Relaxed structures from a DFT study of the Ir2Si-terminated MnP-type IrSi(101) / 7.3 O atoms per nm² / Ir2Si-terminated MnP-type IrSi(101) junction

They can include metastable forms and reference structures, such as a clean host or a free molecule. Learned potentials proposed many of the starting structures, and made any amorphous part.

The stack (Ir73O6Si73), relaxed in r2SCAN under constraints:
152
Lattice="8.978 0 0 -3.537 9.0969 0 0 0 38" pbc="T T F"
Ir 0.856 2.078 6.511
Ir 5.336 2.075 6.5
Ir -0.323 5.111 6.511
Ir 4.157 5.107 6.5
Ir -1.502 8.143 6.511
Ir 2.978 8.139 6.5
Si 7.606 2.957 6.714
Si 6.427 5.989 6.714
Si 5.248 9.022 6.714
Si 3.153 1.226 7.238
Si 1.974 4.258 7.238
Si 0.795 7.29 7.238
Si 5.537 0.408 8.221
Si 4.358 3.44 8.221
Si 3.179 6.472 8.221
Si -0.095 1.709 8.745
Si -1.274 4.741 8.745
Si -2.452 7.773 8.745
Ir 6.655 2.587 8.947
Ir 5.476 5.62 8.947
Ir 4.297 8.652 8.947
Ir 2.175 2.591 8.959
Ir 0.996 5.623 8.959
Ir -0.183 8.656 8.959
Ir 0.958 0.372 10.652
Ir 5.456 0.376 10.664
Ir -0.221 3.405 10.652
Ir 4.277 3.408 10.664
Ir -1.4 6.437 10.652
Ir 3.098 6.441 10.664
Si 3.227 1.255 10.866
Si 2.048 4.287 10.866
Si 0.869 7.319 10.866
Si 6.574 2.556 11.39
Si 5.395 5.588 11.39
Si 4.216 8.62 11.39
Si -0.002 1.73 12.352
Si -1.183 4.788 12.392
Si -2.394 7.808 12.359
Si 0.986 9.075 12.843
Si 3.324 3.042 12.918
Si 2.084 6.072 12.866
Ir 2.323 0.873 13.045
Ir 6.82 0.791 13.106
Ir 1.064 3.883 13.122
Ir -0.11 6.982 13.119
Ir 4.38 7.01 13.124
Ir 5.57 3.953 13.158
Ir 4.539 1.568 14.736
Ir 0.081 1.511 14.758
Si 6.809 2.485 14.809
Ir -1.278 4.866 14.835
Ir 3.118 4.917 14.792
Ir -2.438 7.91 14.808
Si 5.381 5.797 14.94
Ir 1.965 7.795 14.908
Si 4.153 8.617 15.109
Si 2.361 0.827 15.415
Si 0.951 3.873 15.517
Si -0.229 6.959 15.59
Si 3.287 2.999 16.232
Ir 5.36 3.882 16.285
Si 4.592 0.065 16.61
Si 2.17 6.167 16.551
Ir 7.798 2.749 16.915
Ir 6.385 6.316 17.082
Ir 8.55 0.148 17.166
Ir 1.365 2.083 17.153
Ir 0.142 5.267 17.35
Ir -1.156 8.5 17.303
O 5.477 0.586 17.844
O 3.363 6.312 17.803
Si 4.403 4.852 18.154
Si 6.937 4.333 18.311
Si 4.676 7.315 18.35
Si 6.775 1.346 18.488
O 3.127 3.964 18.578
Si 1.505 4.056 18.915
Si 0.141 7.061 18.956
Si 2.179 0.964 19.215
O 1.611 7.585 19.447
O 3.638 1.551 19.559
O 6.01 2.265 19.678
Ir 5.72 5.701 19.886
Ir 4.638 9.024 19.956
Ir 0.481 2.298 20.069
Ir -0.609 4.996 20.114
Ir -1.632 7.952 20.09
Si 4.732 1.898 20.66
Si 2.525 8.163 20.669
Si 3.876 5.115 21.128
Ir 1.746 4.415 21.247
Si 4.868 7.35 21.707
Si 7.368 1.29 21.781
Si 6.375 4.337 21.796
Si -0.531 8.63 22.054
Si 1.8 2.372 22.258
Ir 0.637 0.343 22.382
Ir 5.19 0.416 22.402
Ir 4.097 3.199 22.449
Ir -0.602 3.264 22.495
Si 0.283 5.693 22.461
Ir -1.912 6.646 22.494
Ir 2.67 6.69 22.516
Ir 2.777 1.163 24.142
Ir 1.601 4.25 24.134
Ir 0.333 7.405 24.14
Ir 7.311 1.138 24.197
Ir 6.087 4.319 24.168
Ir 4.844 7.369 24.191
Si 5.105 2.109 24.413
Si 3.851 5.172 24.351
Si 2.627 8.188 24.438
Si 0.604 0.379 24.888
Si -0.63 3.398 24.909
Si -1.825 6.467 24.905
Si 1.779 2.602 25.881
Si 0.6 5.634 25.881
Si -0.579 8.667 25.881
Si 6.304 0.871 26.406
Si 5.125 3.903 26.406
Si 3.946 6.935 26.406
Ir 4.075 1.749 26.608
Ir -0.404 1.753 26.62
Ir -1.583 4.785 26.62
Ir 2.896 4.782 26.608
Ir -2.762 7.818 26.62
Ir 1.717 7.814 26.608
Ir 1.697 2.57 28.324
Ir 6.177 2.567 28.313
Ir 0.518 5.603 28.324
Ir 4.998 5.599 28.313
Ir -0.661 8.635 28.324
Ir 3.819 8.631 28.313
Si 0.648 0.417 28.526
Si -0.531 3.449 28.526
Si -1.71 6.481 28.526
Si 3.994 1.718 29.051
Si 2.815 4.75 29.051
Si 1.636 7.782 29.051
Si 6.378 0.9 30.034
Si 5.199 3.932 30.034
Si 4.02 6.964 30.034
Si 0.746 2.201 30.558
Si -0.433 5.233 30.558
Si -1.612 8.265 30.558
Ir 8.675 0.047 30.76
Ir 4.195 0.051 30.772
Ir 3.016 3.083 30.772
Ir 7.496 3.079 30.76
Ir 1.837 6.115 30.772
Ir 6.317 6.112 30.76

The stack (Ir70O6Si70), relaxed in r2SCAN under constraints:
146
Lattice="8.978 0 0 -3.537 9.0969 0 0 0 38" pbc="T T F"
Ir 0.856 2.078 6.511
Ir 5.336 2.075 6.5
Ir -0.323 5.111 6.511
Ir 4.157 5.107 6.5
Ir -1.502 8.143 6.511
Ir 2.978 8.139 6.5
Si 7.606 2.957 6.714
Si 6.427 5.989 6.714
Si 5.248 9.022 6.714
Si 3.153 1.226 7.238
Si 1.974 4.258 7.238
Si 0.795 7.29 7.238
Si 5.537 0.408 8.221
Si 4.358 3.44 8.221
Si 3.179 6.472 8.221
Si -0.095 1.709 8.745
Si -1.274 4.741 8.745
Si -2.452 7.773 8.745
Ir 6.655 2.587 8.947
Ir 5.476 5.62 8.947
Ir 4.297 8.652 8.947
Ir 2.175 2.591 8.959
Ir 0.996 5.623 8.959
Ir -0.183 8.656 8.959
Ir 0.958 0.372 10.652
Ir 5.456 0.376 10.664
Ir -0.221 3.405 10.652
Ir 4.277 3.408 10.664
Ir -1.4 6.437 10.652
Ir 3.098 6.441 10.664
Si 3.227 1.255 10.866
Si 2.048 4.287 10.866
Si 0.869 7.319 10.866
Si 6.574 2.556 11.39
Si 5.395 5.588 11.39
Si 4.216 8.62 11.39
Si -0.042 1.719 12.372
Si -1.138 4.79 12.403
Si -2.389 7.82 12.416
Si 3.375 3.019 12.846
Si 4.494 0.066 12.921
Si 2.092 6.029 12.881
Ir 2.248 0.909 13.109
Ir 6.793 0.863 13.101
Ir 1.128 3.788 13.055
Ir 5.664 3.932 13.105
Ir -0.167 7.037 13.122
Ir 4.449 7.005 13.115
Ir 3.322 4.772 14.584
Ir 4.441 1.813 14.704
Ir 2.037 7.727 14.738
Ir -0.126 1.764 14.842
Ir -1.071 4.563 14.832
Ir -2.469 7.966 14.888
Si 6.625 2.587 14.999
Si 5.528 5.608 14.999
Si 4.164 8.661 15.085
Si 1.289 3.848 15.427
Si -0.153 6.857 15.534
Si 2.312 1.087 15.586
Si 4.637 0.093 16.356
Si 2.365 6.073 16.37
Ir -2.221 5.933 16.926
Ir 8.742 0.115 17.077
Ir 1.079 2.363 17.217
Ir 0.344 5.119 17.23
Ir -1.013 8.38 17.152
O 3.415 6.475 17.526
O 5.605 0.342 17.633
Si 4.918 6.985 17.857
Si 6.97 0.866 18.309
Si 2.649 1.188 18.572
O 4.03 1.911 18.945
Si 1.705 3.988 18.857
Si 0.212 6.906 18.937
O 3.212 4.498 19.087
O 6.456 2.155 19.223
O 1.69 7.427 19.42
Ir 6.249 5.949 19.64
Ir 4.879 8.74 19.74
Ir -1.405 8.394 19.832
Ir 0.891 2.06 19.911
Ir -0.25 4.756 19.932
Si 5.079 1.987 20.179
Si 4.217 4.95 20.283
Si 2.718 7.911 20.606
Si 7.641 1.156 21.375
Si 6.713 4.249 21.363
Si 5.227 7.136 21.422
Si 2.188 2.502 21.822
Si -0.214 8.669 21.798
Si 0.899 5.385 21.87
Ir 5.428 0.552 22.016
Ir 4.453 3.355 21.992
Ir -1.375 6.528 21.989
Ir 0.911 0.252 22.059
Ir 3.164 6.097 22.119
Ir -0.288 3.101 22.163
Ir 3.131 1.142 23.741
Ir 1.964 4.071 23.748
Ir 0.786 7.202 23.69
Ir 7.663 0.973 23.801
Ir 6.477 4.295 23.761
Ir 5.282 7.179 23.801
Si 3.019 8 23.921
Si 5.499 2.055 24.001
Si 4.231 5 24.027
Si 0.984 0.265 24.501
Si -0.242 3.273 24.518
Si -1.366 6.349 24.47
Si 2.173 2.473 25.476
Si 0.994 5.505 25.476
Si -0.185 8.537 25.476
Si 6.698 0.741 26
Si 5.519 3.774 26
Si 4.34 6.806 26
Ir -0.01 1.624 26.214
Ir 4.469 1.62 26.203
Ir -1.189 4.656 26.214
Ir 3.29 4.652 26.203
Ir -2.368 7.688 26.214
Ir 2.111 7.685 26.203
Ir 2.092 2.441 27.919
Ir 6.571 2.437 27.907
Ir 0.913 5.473 27.919
Ir 5.392 5.47 27.907
Ir -0.266 8.506 27.919
Ir 4.213 8.502 27.907
Si 1.042 0.288 28.121
Si -0.137 3.32 28.121
Si -1.316 6.352 28.121
Si 4.388 1.589 28.646
Si 3.209 4.621 28.646
Si 2.03 7.653 28.646
Si 6.772 0.77 29.628
Si 5.593 3.803 29.628
Si 4.414 6.835 29.628
Si 1.141 2.071 30.153
Si -0.038 5.104 30.153
Si -1.217 8.136 30.153
Ir -1.088 2.95 30.355
Ir 3.41 2.954 30.366
Ir -2.267 5.982 30.355
Ir 2.231 5.986 30.366
Ir -3.446 9.015 30.355
Ir 1.052 9.018 30.366

One of the parted halves (Ir37O3Si36), relaxed in r2SCAN with the first 36 atoms held:
76
Lattice="8.978 0 0 -3.537 9.0969 0 0 0 38" pbc="T T F"
Ir 0.856 2.078 6.511
Ir 5.336 2.075 6.5
Ir -0.323 5.111 6.511
Ir 4.157 5.107 6.5
Ir -1.502 8.143 6.511
Ir 2.978 8.139 6.5
Si 7.606 2.957 6.714
Si 6.427 5.989 6.714
Si 5.248 9.022 6.714
Si 3.153 1.226 7.238
Si 1.974 4.258 7.238
Si 0.795 7.29 7.238
Si 5.537 0.408 8.221
Si 4.358 3.44 8.221
Si 3.179 6.472 8.221
Si -0.095 1.709 8.745
Si -1.274 4.741 8.745
Si -2.452 7.773 8.745
Ir 6.655 2.587 8.947
Ir 5.476 5.62 8.947
Ir 4.297 8.652 8.947
Ir 2.175 2.591 8.959
Ir 0.996 5.623 8.959
Ir -0.183 8.656 8.959
Ir 0.958 0.372 10.652
Ir 5.456 0.376 10.664
Ir -0.221 3.405 10.652
Ir 4.277 3.408 10.664
Ir -1.4 6.437 10.652
Ir 3.098 6.441 10.664
Si 3.227 1.255 10.866
Si 2.048 4.287 10.866
Si 0.869 7.319 10.866
Si 6.574 2.556 11.39
Si 5.395 5.588 11.39
Si 4.216 8.62 11.39
Si -0.009 1.747 12.34
Si -1.219 4.769 12.334
Si -2.342 7.807 12.371
Si 4.508 0.018 12.943
Si 3.268 3.018 12.888
Si 2.18 6.067 12.852
Ir 6.712 0.914 13.146
Ir 5.573 3.939 13.105
Ir 1.085 3.989 13.064
Ir 4.489 6.904 13.095
Ir -0.046 6.956 13.081
Ir 2.283 0.833 13.174
Ir -0.166 1.827 14.649
Ir -1.23 4.807 14.731
Ir 3.204 4.752 14.832
Ir 2.248 7.613 14.751
Ir -2.333 7.674 14.809
Ir 4.306 1.961 14.899
Si 4.493 8.597 14.934
Si 5.371 5.579 15.013
Si 6.545 2.826 15.097
Si 0.987 3.914 15.45
Si 0.071 6.873 15.45
Si 2.122 0.892 15.643
Ir 6.63 0.824 16.219
Si 4.537 0.023 16.333
Si 2.288 6.077 16.604
Si 3.226 3.125 16.664
Ir 6.487 5.942 16.97
Ir 1.029 2.345 17.099
Ir 0.159 5.295 17.121
Ir -0.911 8.148 17.054
Ir 5.446 8.595 17.244
Ir 7.272 3.383 17.37
O 4.046 3.498 18.039
O 3.094 6.474 17.965
Si 7.884 1.295 18.137
Si 4.689 6.693 18.284
Si 5.427 4.336 18.356
O 4.943 5.506 19.469

One of the parted halves (Ir35O3Si36), relaxed in r2SCAN with the first 36 atoms held:
74
Lattice="8.978 0 0 -3.537 9.0969 0 0 0 38" pbc="T T F"
Si 1.949 2.501 25.661
Si 0.77 5.533 25.661
Si -0.409 8.565 25.661
Si 6.475 0.77 26.185
Si 5.296 3.802 26.185
Si 4.117 6.834 26.185
Ir 4.246 1.648 26.387
Ir -0.234 1.652 26.399
Ir -1.413 4.684 26.399
Ir 3.067 4.681 26.387
Ir -2.592 7.717 26.399
Ir 1.888 7.713 26.387
Ir 1.868 2.469 28.104
Ir 6.348 2.466 28.092
Ir 0.689 5.502 28.104
Ir 5.169 5.498 28.092
Ir -0.49 8.534 28.104
Ir 3.99 8.53 28.092
Si 0.819 0.316 28.306
Si -0.36 3.348 28.306
Si -1.539 6.38 28.306
Si 4.165 1.617 28.83
Si 2.986 4.649 28.83
Si 1.807 7.681 28.83
Si 6.549 0.799 29.813
Si 5.37 3.831 29.813
Si 4.191 6.863 29.813
Si 0.917 2.1 30.338
Si -0.262 5.132 30.338
Si -1.441 8.164 30.338
Ir 7.666 2.978 30.54
Ir 6.488 6.011 30.54
Ir 5.309 9.043 30.54
Ir 3.187 2.982 30.551
Ir 2.008 6.014 30.551
Ir 0.829 9.047 30.551
Si 2.667 1.127 19.141
O 2.857 4.638 19.138
O 1.387 7.471 19.166
O 4.195 1.684 19.338
Si 1.377 3.995 19.338
Si -0.143 6.918 19.389
Ir 4.556 8.661 19.683
Ir 0.749 1.947 19.987
Ir 5.912 5.996 19.961
Ir -1.703 8.393 20.06
Ir -0.497 4.85 20.183
Si 2.508 7.85 20.324
Si 3.839 5.115 20.42
Si 4.723 1.83 20.916
Si 7.581 0.996 21.457
Si 6.414 4.22 21.511
Si 5.008 7.431 21.568
Si 1.893 2.504 22.024
Si 0.662 5.435 22.099
Si -0.436 8.643 22.056
Ir 5.399 0.072 22.168
Ir 4.061 3.573 22.186
Ir 2.871 6.371 22.23
Ir -1.613 6.562 22.182
Ir -0.511 3.027 22.296
Ir 0.78 0.331 22.431
Ir 3.015 1.205 23.938
Ir 1.714 4.159 23.916
Ir 6.233 4.309 23.901
Ir 0.541 7.174 23.93
Ir 7.401 0.994 23.972
Ir 5.051 7.203 23.976
Si 5.28 2.068 24.132
Si 3.979 5.086 24.193
Si 2.815 8.015 24.207
Si -0.494 3.291 24.664
Si -1.608 6.36 24.666
Si 0.788 0.3 24.757

One of the parted halves (Ir35O4Si36), relaxed in r2SCAN with the first 36 atoms held:
75
Lattice="8.978 0 0 -3.537 9.0969 0 0 0 38" pbc="T T F"
Si 1.949 2.501 25.661
Si 0.77 5.533 25.661
Si -0.409 8.565 25.661
Si 6.475 0.77 26.185
Si 5.296 3.802 26.185
Si 4.117 6.834 26.185
Ir 4.246 1.648 26.387
Ir -0.234 1.652 26.399
Ir -1.413 4.684 26.399
Ir 3.067 4.681 26.387
Ir -2.592 7.717 26.399
Ir 1.888 7.713 26.387
Ir 1.868 2.469 28.104
Ir 6.348 2.466 28.092
Ir 0.689 5.502 28.104
Ir 5.169 5.498 28.092
Ir -0.49 8.534 28.104
Ir 3.99 8.53 28.092
Si 0.819 0.316 28.306
Si -0.36 3.348 28.306
Si -1.539 6.38 28.306
Si 4.165 1.617 28.83
Si 2.986 4.649 28.83
Si 1.807 7.681 28.83
Si 6.549 0.799 29.813
Si 5.37 3.831 29.813
Si 4.191 6.863 29.813
Si 0.917 2.1 30.338
Si -0.262 5.132 30.338
Si -1.441 8.164 30.338
Ir 7.666 2.978 30.54
Ir 6.488 6.011 30.54
Ir 5.309 9.043 30.54
Ir 3.187 2.982 30.551
Ir 2.008 6.014 30.551
Ir 0.829 9.047 30.551
O 0.947 5.51 17.693
Si 0.554 6.71 18.809
Si 1.31 4.324 18.852
O 1.966 7.522 19.036
O 2.911 4.606 19.115
Si 2.2 0.91 19.316
O 3.748 1.558 19.493
Ir -1.244 7.75 19.81
Ir 0.543 2.398 19.893
Ir 5.077 8.8 19.916
Ir 5.919 5.816 20.04
Ir -0.429 5.06 20.296
Si 2.884 7.976 20.322
Si 3.785 5.021 20.43
Si 4.464 1.731 20.951
Si 7.557 1.072 21.483
Si 6.295 4.102 21.55
Si 5.121 7.303 21.619
Si 1.787 2.621 21.914
Si -0.424 8.488 21.923
Ir 5.415 0.049 22.125
Si 0.784 5.538 22.099
Ir 3.976 3.539 22.228
Ir 2.962 6.387 22.249
Ir 0.976 0.432 22.302
Ir -0.652 3.133 22.265
Ir -1.652 6.454 22.268
Ir 7.435 1.006 23.941
Ir 1.676 4.18 23.899
Ir 6.183 4.25 23.945
Ir 0.547 7.194 23.924
Ir 3.019 1.126 23.957
Ir 5.087 7.214 23.988
Si 5.262 2.015 24.137
Si 3.967 5.091 24.202
Si 2.831 8.03 24.207
Si 0.787 0.308 24.678
Si -0.497 3.288 24.667
Si -1.606 6.359 24.696

One of the parted halves (Ir37OSi36), relaxed in r2SCAN with the first 36 atoms held:
74
Lattice="8.978 0 0 -3.537 9.0969 0 0 0 38" pbc="T T F"
Ir 0.856 2.078 6.511
Ir 5.336 2.075 6.5
Ir -0.323 5.111 6.511
Ir 4.157 5.107 6.5
Ir -1.502 8.143 6.511
Ir 2.978 8.139 6.5
Si 7.606 2.957 6.714
Si 6.427 5.989 6.714
Si 5.248 9.022 6.714
Si 3.153 1.226 7.238
Si 1.974 4.258 7.238
Si 0.795 7.29 7.238
Si 5.537 0.408 8.221
Si 4.358 3.44 8.221
Si 3.179 6.472 8.221
Si -0.095 1.709 8.745
Si -1.274 4.741 8.745
Si -2.452 7.773 8.745
Ir 6.655 2.587 8.947
Ir 5.476 5.62 8.947
Ir 4.297 8.652 8.947
Ir 2.175 2.591 8.959
Ir 0.996 5.623 8.959
Ir -0.183 8.656 8.959
Ir 0.958 0.372 10.652
Ir 5.456 0.376 10.664
Ir -0.221 3.405 10.652
Ir 4.277 3.408 10.664
Ir -1.4 6.437 10.652
Ir 3.098 6.441 10.664
Si 3.227 1.255 10.866
Si 2.048 4.287 10.866
Si 0.869 7.319 10.866
Si 6.574 2.556 11.39
Si 5.395 5.588 11.39
Si 4.216 8.62 11.39
Si -1.231 4.765 12.301
Si -0.005 1.749 12.372
Si -2.323 7.813 12.384
Si 4.475 0.023 12.95
Si 3.281 3.029 12.892
Si 2.191 6.06 12.854
Ir 5.54 3.922 13.098
Ir 1.111 3.963 13.061
Ir -0.016 6.947 13.063
Ir 4.489 6.903 13.097
Ir 2.236 0.876 13.201
Ir 6.703 0.92 13.15
Ir -1.22 4.825 14.646
Ir -0.158 1.884 14.727
Ir -2.306 7.561 14.802
Ir 2.221 7.593 14.779
Si 4.454 8.621 14.825
Ir 4.261 1.926 14.913
Ir 3.211 4.8 14.861
Si 6.533 2.794 15.006
Si 5.423 5.557 15.046
Si 0.967 4.005 15.447
Si 0.047 6.765 15.449
Si 2.131 0.959 15.74
Ir 6.579 0.823 16.221
Si 0.967 9.058 16.311
Si 3.22 3.194 16.684
Si 2.327 6.148 16.701
Ir -3.41 9.012 16.9
Ir 6.502 5.81 17.114
Ir -0.912 8.051 17.069
Ir 1.056 2.559 17.206
Ir 7.327 3.348 17.185
Ir 0.244 5.302 17.236
Si 5.233 3.976 17.736
Si 4.841 7.104 17.793
O 3.296 6.636 17.978
Si 7.884 1.375 18.157

One of the parted halves (Ir35O5Si36), relaxed in r2SCAN with the first 36 atoms held:
76
Lattice="8.978 0 0 -3.537 9.0969 0 0 0 38" pbc="T T F"
Si 1.949 2.501 25.661
Si 0.77 5.533 25.661
Si -0.409 8.565 25.661
Si 6.475 0.77 26.185
Si 5.296 3.802 26.185
Si 4.117 6.834 26.185
Ir 4.246 1.648 26.387
Ir -0.234 1.652 26.399
Ir -1.413 4.684 26.399
Ir 3.067 4.681 26.387
Ir -2.592 7.717 26.399
Ir 1.888 7.713 26.387
Ir 1.868 2.469 28.104
Ir 6.348 2.466 28.092
Ir 0.689 5.502 28.104
Ir 5.169 5.498 28.092
Ir -0.49 8.534 28.104
Ir 3.99 8.53 28.092
Si 0.819 0.316 28.306
Si -0.36 3.348 28.306
Si -1.539 6.38 28.306
Si 4.165 1.617 28.83
Si 2.986 4.649 28.83
Si 1.807 7.681 28.83
Si 6.549 0.799 29.813
Si 5.37 3.831 29.813
Si 4.191 6.863 29.813
Si 0.917 2.1 30.338
Si -0.262 5.132 30.338
Si -1.441 8.164 30.338
Ir 7.666 2.978 30.54
Ir 6.488 6.011 30.54
Ir 5.309 9.043 30.54
Ir 3.187 2.982 30.551
Ir 2.008 6.014 30.551
Ir 0.829 9.047 30.551
O 2.128 2.623 17.763
Si 2.498 1.419 18.881
Si 1.623 3.772 18.908
O 3.005 4.647 19.145
O 1.566 7.476 19.218
O 4.057 1.73 19.299
Si -0.001 6.924 19.283
Ir -1.592 8.487 19.848
Ir -0.23 4.731 19.947
Ir 6.083 5.867 19.973
Ir 4.707 8.859 20.073
Ir 0.725 2.055 20.351
O 6.273 2.459 20.401
Si 3.929 5.024 20.447
Si 2.592 7.932 20.43
Si 4.696 1.857 20.803
Si 7.334 1.43 21.435
Si 6.307 4 21.374
Si 5.078 7.17 21.562
Si 0.79 5.45 21.944
Si -0.46 8.501 21.931
Ir 5.282 0.076 22.211
Si 1.867 2.544 22.216
Ir -1.432 6.334 22.169
Ir 0.821 0.163 22.28
Ir 3.993 3.539 22.273
Ir 2.924 6.35 22.258
Ir -0.561 3.461 22.354
Ir 2.93 1.114 23.929
Ir 7.393 1.16 23.901
Ir 5.117 7.171 23.948
Ir 1.717 4.213 23.971
Ir 6.2 4.213 23.95
Ir 0.57 7.155 23.955
Si 5.177 2.043 24.104
Si 4.011 5.07 24.225
Si 2.872 8.084 24.176
Si 0.725 0.274 24.681
Si -0.466 3.323 24.71
Si -1.588 6.344 24.651

One of the parted halves (Ir37O3Si36), relaxed in r2SCAN with the first 36 atoms held:
76
Lattice="8.978 0 0 -3.537 9.0969 0 0 0 38" pbc="T T F"
Ir 0.856 2.078 6.511
Ir 5.336 2.075 6.5
Ir -0.323 5.111 6.511
Ir 4.157 5.107 6.5
Ir -1.502 8.143 6.511
Ir 2.978 8.139 6.5
Si 7.606 2.957 6.714
Si 6.427 5.989 6.714
Si 5.248 9.022 6.714
Si 3.153 1.226 7.238
Si 1.974 4.258 7.238
Si 0.795 7.29 7.238
Si 5.537 0.408 8.221
Si 4.358 3.44 8.221
Si 3.179 6.472 8.221
Si -0.095 1.709 8.745
Si -1.274 4.741 8.745
Si -2.452 7.773 8.745
Ir 6.655 2.587 8.947
Ir 5.476 5.62 8.947
Ir 4.297 8.652 8.947
Ir 2.175 2.591 8.959
Ir 0.996 5.623 8.959
Ir -0.183 8.656 8.959
Ir 0.958 0.372 10.652
Ir 5.456 0.376 10.664
Ir -0.221 3.405 10.652
Ir 4.277 3.408 10.664
Ir -1.4 6.437 10.652
Ir 3.098 6.441 10.664
Si 3.227 1.255 10.866
Si 2.048 4.287 10.866
Si 0.869 7.319 10.866
Si 6.574 2.556 11.39
Si 5.395 5.588 11.39
Si 4.216 8.62 11.39
Si -1.222 4.779 12.296
Si -0.007 1.724 12.374
Si -2.341 7.807 12.39
Si 4.489 0.022 12.927
Si 3.327 3.036 12.89
Si 2.177 6.033 12.882
Ir 1.13 3.877 13.103
Ir 5.524 3.999 13.086
Ir 4.457 6.939 13.089
Ir -0.011 6.986 13.068
Ir 6.771 0.811 13.156
Ir 2.239 0.903 13.154
Ir -1.292 5.006 14.596
Si 6.614 2.73 14.737
Ir -0.058 1.652 14.782
Ir 4.287 1.865 14.826
Ir -2.384 7.645 14.797
Ir 3.308 4.749 14.914
Ir 2.215 7.517 14.857
Si 4.412 8.441 15.044
Si 0.95 4.01 15.447
Si 5.487 5.538 15.366
Si 0.015 6.802 15.468
Si 2.148 0.794 15.712
Ir 6.516 0.817 16.13
Si 0.934 9.018 16.396
Si 3.399 3.085 16.66
Ir 7.671 3.258 16.727
Si 2.447 6.066 16.765
Ir 1.224 2.459 17.108
Ir 5.444 9.045 17.144
Ir 0.302 5.359 17.233
Ir -0.976 7.975 17.155
Ir 6.608 5.545 17.462
O 4.356 3.164 18.006
O 3.417 6.51 18.025
Si 4.977 7.018 17.953
Si 7.512 1.451 18.169
Si 5.945 3.45 18.289
O 6.491 2.197 19.299

One of the parted halves (Ir35O3Si36), relaxed in r2SCAN with the first 36 atoms held:
74
Lattice="8.978 0 0 -3.537 9.0969 0 0 0 38" pbc="T T F"
Si 1.949 2.501 25.661
Si 0.77 5.533 25.661
Si -0.409 8.565 25.661
Si 6.475 0.77 26.185
Si 5.296 3.802 26.185
Si 4.117 6.834 26.185
Ir 4.246 1.648 26.387
Ir -0.234 1.652 26.399
Ir -1.413 4.684 26.399
Ir 3.067 4.681 26.387
Ir -2.592 7.717 26.399
Ir 1.888 7.713 26.387
Ir 1.868 2.469 28.104
Ir 6.348 2.466 28.092
Ir 0.689 5.502 28.104
Ir 5.169 5.498 28.092
Ir -0.49 8.534 28.104
Ir 3.99 8.53 28.092
Si 0.819 0.316 28.306
Si -0.36 3.348 28.306
Si -1.539 6.38 28.306
Si 4.165 1.617 28.83
Si 2.986 4.649 28.83
Si 1.807 7.681 28.83
Si 6.549 0.799 29.813
Si 5.37 3.831 29.813
Si 4.191 6.863 29.813
Si 0.917 2.1 30.338
Si -0.262 5.132 30.338
Si -1.441 8.164 30.338
Ir 7.666 2.978 30.54
Ir 6.488 6.011 30.54
Ir 5.309 9.043 30.54
Ir 3.187 2.982 30.551
Ir 2.008 6.014 30.551
Ir 0.829 9.047 30.551
O 2.744 4.568 19.04
O 1.894 7.584 19.048
Si 1.232 4.02 19.236
Si 0.389 7.015 19.153
Si 2.266 0.891 19.434
O 3.806 1.52 19.498
Ir 5.743 5.808 19.695
Ir -0.541 5.142 19.973
Ir 4.954 8.679 19.956
Ir -1.43 7.84 20.072
Ir 0.541 2.137 20.16
Si 3.716 4.985 20.333
Si 2.838 7.935 20.405
Si 4.515 1.766 20.964
Si 7.615 1.208 21.514
Si 6.203 4.342 21.475
Si 5.179 7.028 21.567
Si 0.673 5.509 21.991
Si 1.76 2.538 22.113
Si -0.309 8.42 22.059
Ir 5.478 0.117 22.17
Ir 0.958 0.164 22.21
Ir 3.964 3.573 22.189
Ir 2.898 6.337 22.192
Ir -0.714 3.484 22.273
Ir -1.61 6.323 22.423
Ir 7.521 1.049 23.907
Ir 2.985 1.126 23.905
Ir 1.679 4.181 23.919
Ir 6.113 4.254 23.975
Ir 0.625 7.192 23.958
Ir 5.059 7.177 23.976
Si 5.269 2.03 24.116
Si 3.933 5.081 24.203
Si 2.871 8.046 24.204
Si 0.776 0.291 24.657
Si -0.511 3.307 24.66
Si -1.574 6.365 24.758

One of the parted halves (Ir37O2Si36), relaxed in r2SCAN with the first 36 atoms held:
75
Lattice="8.978 0 0 -3.537 9.0969 0 0 0 38" pbc="T T F"
Ir 0.856 2.078 6.511
Ir 5.336 2.075 6.5
Ir -0.323 5.111 6.511
Ir 4.157 5.107 6.5
Ir -1.502 8.143 6.511
Ir 2.978 8.139 6.5
Si 7.606 2.957 6.714
Si 6.427 5.989 6.714
Si 5.248 9.022 6.714
Si 3.153 1.226 7.238
Si 1.974 4.258 7.238
Si 0.795 7.29 7.238
Si 5.537 0.408 8.221
Si 4.358 3.44 8.221
Si 3.179 6.472 8.221
Si -0.095 1.709 8.745
Si -1.274 4.741 8.745
Si -2.452 7.773 8.745
Ir 6.655 2.587 8.947
Ir 5.476 5.62 8.947
Ir 4.297 8.652 8.947
Ir 2.175 2.591 8.959
Ir 0.996 5.623 8.959
Ir -0.183 8.656 8.959
Ir 0.958 0.372 10.652
Ir 5.456 0.376 10.664
Ir -0.221 3.405 10.652
Ir 4.277 3.408 10.664
Ir -1.4 6.437 10.652
Ir 3.098 6.441 10.664
Si 3.227 1.255 10.866
Si 2.048 4.287 10.866
Si 0.869 7.319 10.866
Si 6.574 2.556 11.39
Si 5.395 5.588 11.39
Si 4.216 8.62 11.39
Si -1.238 4.763 12.293
Si 0.005 1.754 12.371
Si -2.321 7.808 12.382
Si 2.195 6.068 12.849
Si 4.48 0.017 12.945
Si 3.265 3.027 12.893
Ir 5.533 3.921 13.095
Ir 1.103 3.984 13.067
Ir -0.006 6.943 13.066
Ir 4.492 6.894 13.098
Ir 2.239 0.857 13.211
Ir 6.7 0.933 13.157
Ir -1.221 4.834 14.633
Ir -0.156 1.909 14.726
Ir -2.301 7.541 14.8
Ir 2.224 7.589 14.784
Si 4.459 8.62 14.795
Ir 4.267 1.954 14.916
Ir 3.213 4.794 14.867
Si 6.524 2.822 15.016
Si 5.415 5.539 15.066
Si 0.946 4.061 15.467
Si 0.051 6.737 15.477
Si 2.157 0.942 15.72
Ir 6.586 0.83 16.189
Si 0.977 9.065 16.294
Si 3.205 3.195 16.661
Si 2.393 6.162 16.71
Ir -3.398 9.041 16.851
Ir 6.59 5.833 17.091
Ir -0.894 8.077 17.074
Ir 1.062 2.531 17.161
Ir 7.436 3.334 17.176
Ir 0.332 5.337 17.308
Si 4.92 7.126 17.758
Si 5.562 4.079 18.04
O 3.385 6.646 17.968
O 4.057 3.519 18.09
Si 7.823 1.31 18.15
